transition-state theory on r2SCAN+rVV10 run on OH-terminated amorphous HfO₂ (6.7 OH nm⁻²), reaction O-H* + InCp → O-In* + CpH (InCp = (cyclopentadienyl)indium) at a full inhibitor layer of (dimethylamino)trimethylsilane (bound by SiMe3(NMe2) + H* → SiC3H9* + C2H7N; 2.5 per nm²), 1.19 nm² supercell, gas pressure 10 Pa (remark: not checked against measurements; one patch of a glass that a learned potential made; with estimated vibrations) finished: E_a(from adsorbed state, 250 °C) in the Arrhenius rate law = 1.10 eV, base-10 logarithm of the Arrhenius A factor for reaction from the adsorbed precursor state in s⁻¹ at 250 °C = 12.5, base-10 logarithm of the unimolecular rate constant from the adsorbed state in s⁻¹ at 250 °C = 2.0, log10 of the rate constant of the reverse reaction in s⁻¹ at 250 °C = 4.7, −k_B d ln k_des/d(1/T) of the gaseous product at 250 °C = 0.40 eV, log10 of the pre-exponential factor for product desorption in s⁻¹ at 250 °C = 16.0
transition-state theory on HSE06-D3(BJ)//r2SCAN+rVV10 run on OCH₃-terminated α-cristobalite SiO₂(101) (4.9 OCH₃/nm²), reaction OMe* + MoOCl4 → Cl* + MoOCl3(OMe), 1.63 nm² supercell, gas pressure 10 Pa (remark: r2SCAN+rVV10 missed its lab check on sticking probabilities) finished: E_a(from adsorbed state, 250 °C) in the Arrhenius rate law = 1.39 eV, base-10 logarithm of the unimolecular rate constant from the adsorbed state in s⁻¹ at 250 °C = -1.5, log10 of the rate constant of the reverse reaction in s⁻¹ at 250 °C = 1.2, log10 γ (γ = reaction probability per collision) at 250 °C = -12.7
transition-state theory on rev-vdW-DF2//r2SCAN+rVV10 run on Cu (111), bare, reaction HfCl4 → HfCl3* + Cl* at a full inhibitor layer of isopropanol (bound by iPrOH → C3H7O* + ½ H2; 3.4 per nm²), less one molecule per cell,, 1.48 nm² supercell, gas pressure 10 Pa (remark: not checked against measurements; a lower path may exist; with estimated vibrations) finished: E_a(from adsorbed state, 250 °C) in the Arrhenius rate law = 0.34 eV, base-10 logarithm of the unimolecular rate constant from the adsorbed state in s⁻¹ at 250 °C = 9.8, log10 of the rate constant of the reverse reaction in s⁻¹ at 250 °C = 10.5, log10 of the one-way (forward) rate per site in s⁻¹ at 250 °C, with no reverse reaction = 2.6
transition-state theory on rev-vdW-DF2//r2SCAN+rVV10 run on Ru (101̄0), bare, reaction MoCl5 → MoCl4* + Cl* at a full inhibitor layer of (dimethylamino)trimethylsilane (bound by SiMe3(NMe2) → SiC5H14N* + ½ H2; 2.2 per nm²), less one molecule per cell,, 0.92 nm² supercell, gas pressure 10 Pa (remark: not checked against measurements; its electronic state is in doubt; r2SCAN+rVV10's magnetism here may be an artefact; with estimated vibrations) finished: E_a(from adsorbed state, 400 °C) in the Arrhenius rate law = 0.53 eV, base-10 logarithm of the unimolecular rate constant from the adsorbed state in s⁻¹ at 400 °C = 9.2, log10 of the rate constant of the reverse reaction in s⁻¹ at 400 °C = 8.4, log10 of the one-way (forward) rate per site in s⁻¹ at 400 °C, with no reverse reaction = 4.1
transition-state theory on rev-vdW-DF2//r2SCAN+rVV10 run on bare TiN(100), reaction Co(CO)3(NO) → O* + C3CoNO3* at a full inhibitor layer of butanethiol (bound by BuSH → C4H9S* + ½ H2; 5.6 per nm²), 1.78 nm² cell, gas at 10 Pa (remark: not checked against measurements; a higher saddle may lie on the way; an unconfirmed saddle; its electronic state is in doubt; the inhibitors move aside, over an unknown barrier; the reference layer relaxed to a lower form; with estimated vibrations) finished: E_a(from adsorbed state, 250 °C) in the Arrhenius rate law = 2.84 eV, base-10 logarithm of the unimolecular rate constant from the adsorbed state in s⁻¹ at 250 °C = -16.8
transition-state theory on r2SCAN+rVV10 run on bare Rh(111), reaction Ru(EtCp)2 → Ru(EtCp)* + EtCp* (Ru(EtCp)2 = bis(ethylcyclopentadienyl)ruthenium), 0.99 nm² cell, gas at 10 Pa (remark: this method missed its lab check on sticking probabilities; a higher saddle may lie on the way; crowded by its periodic images; r2SCAN+rVV10's magnetism here may be an artefact; the adsorbed molecule has a nearly broken bond) finished: E_a(from adsorbed state, 250 °C) in the Arrhenius rate law = 0.16 eV, base-10 logarithm of the Arrhenius A factor for reaction from the adsorbed precursor state in s⁻¹ at 250 °C = 13.2, base-10 logarithm of the unimolecular rate constant from the adsorbed state in s⁻¹ at 250 °C = 11.7
transition-state theory on rev-vdW-DF2//r2SCAN+rVV10 run on W (110), bare, reaction Al(iBu)3 → Al(iBu)2* + iBu* (Al(iBu)3 = triisobutylaluminium) at a full inhibitor layer of aniline (bound by aniline → C6H6N* + ½ H2; 2.7 per nm²), less one molecule per cell,, 1.48 nm² supercell, gas pressure 10 Pa (remark: not checked against measurements; from a constrained structure, not a true saddle; with estimated vibrations) finished: E_a(from adsorbed state, 250 °C) in the Arrhenius rate law = 0.55 eV, base-10 logarithm of the unimolecular rate constant from the adsorbed state in s⁻¹ at 250 °C = 6.4, log10 of the rate constant of the reverse reaction in s⁻¹ at 250 °C = 6.1, log10 of the one-way (forward) rate per site in s⁻¹ at 250 °C, with no reverse reaction = 4.2
transition-state theory on HSE06-D3(BJ)//r2SCAN+rVV10 run on w-CoO(0001) with a bridging OH density of 5.7 × 10¹⁴ cm⁻² (Co native oxide model), reaction [C2H5O]* + Hf(NMe2)4 → NMe2* + [C2H5O]Hf(NMe2)3 (Hf(NMe2)4 = tetrakis(dimethylamido)hafnium) at a full inhibitor layer of ethanol (bound by EtOH + OH* → C2H5O* + H2O; 5.7 per nm²), 1.40 nm² supercell, gas pressure 10 Pa (remark: not checked against measurements; an unconfirmed saddle; with estimated vibrations) finished: E_a(from adsorbed state, 250 °C) in the Arrhenius rate law = 2.09 eV, base-10 logarithm of the unimolecular rate constant from the adsorbed state in s⁻¹ at 250 °C = -10.2, log10 γ (γ = reaction probability per collision) at 250 °C = -23.8
transition-state theory on optB88-vdW//r2SCAN+rVV10 run on hydroxylated w-ZnO(0001) with 5.6 bridging OH nm⁻², reaction [C4H9S]* + Hf(NMe2)4 → NMe2* + [C4H9S]Hf(NMe2)3 (Hf(NMe2)4 = tetrakis(dimethylamido)hafnium) at a full inhibitor layer of butanethiol (bound by BuSH + OH* → C4H9S* + H2O; 5.5 per nm²), 1.44 nm² supercell, gas pressure 10 Pa (remark: not checked against measurements; from a constrained structure, not a true saddle; the polar slab has an unscreened field; with estimated vibrations) finished: E_a(from adsorbed state, 250 °C) in the Arrhenius rate law = 7.25 eV, base-10 logarithm of the unimolecular rate constant from the adsorbed state in s⁻¹ at 250 °C = -62.1, log10 γ (γ = reaction probability per collision) at 250 °C = -75.0
transition-state theory on ωB97M-V//r2SCAN+rVV10 run on Si₀.₅Ge₀.₅(100) surface in which each Si–Ge dimer has OH on Si and H on Ge, with the OH alternating between the two sides of the row, reaction O-[C3H9Si]* + Hf(NMe2)4 → O-Hf(NMe2)3* + [C3H9Si]NMe2 (Hf(NMe2)4 = tetrakis(dimethylamido)hafnium) at a full inhibitor layer of (dimethylamino)trimethylsilane (bound by SiMe3(NMe2) + H* → SiC3H9* + C2H7N; 3.3 per nm²), 1.22 nm² supercell, gas pressure 10 Pa (remark: not checked against measurements; from a constrained structure, not a true saddle; one random arrangement of the alloy; with estimated vibrations) finished: E_a(from adsorbed state, 250 °C) in the Arrhenius rate law = 3.04 eV, base-10 logarithm of the unimolecular rate constant from the adsorbed state in s⁻¹ at 250 °C = -20.5, log10 γ (γ = reaction probability per collision) at 250 °C = -33.9
transition-state theory on rev-vdW-DF2//r2SCAN+rVV10 run on a-Al₂O₃ (F coverage: 7.2 nm⁻²), reaction Ru(tmm)(CO)3 → Ru(tmm)(CO)2* + CO (Ru(tmm)(CO)3 = tricarbonyl(trimethylenemethane)ruthenium) at a full inhibitor layer of (dimethylamino)trimethylsilane (bound by SiMe3(NMe2) → SiMe3(NMe2)*; 0.9 per nm²), 1.11 nm² supercell, gas pressure 10 Pa (remark: not checked against measurements; one patch of a glass that a learned potential made; the slab has a lower form; with estimated vibrations) finished: E_a(from adsorbed state, 250 °C) in the Arrhenius rate law = 1.83 eV, base-10 logarithm of the unimolecular rate constant from the adsorbed state in s⁻¹ at 250 °C = -3.8, log10 of the rate constant of the reverse reaction in s⁻¹ at 250 °C = 12.7, log10 γ (γ = reaction probability per collision) at 250 °C = -15.4
transition-state theory on rev-vdW-DF2//r2SCAN+rVV10 run on clean TiC (100) facet, reaction RuO4 → RuO3* + O*, 1.21 nm² supercell, gas pressure 10 Pa (remark: this method missed its lab check on sticking probabilities; a structure isn't fully relaxed; its electronic state is in doubt; with estimated vibrations) finished: E_a(from adsorbed state, 250 °C) in the Arrhenius rate law = 1.06 eV, base-10 logarithm of the unimolecular rate constant from the adsorbed state in s⁻¹ at 250 °C = 3.1, log10 of the rate constant of the reverse reaction in s⁻¹ at 250 °C = -4.5, log10 γ (γ = reaction probability per collision) at 250 °C = 0.0